Formula; Symmetry; Functional; low-frequency dielectric constant; measured
wurtzite AlP; P63mc; DFT-PBE; 10.5; AlP (zincblende, F-43m): static permittivity = 9.8 (298 K)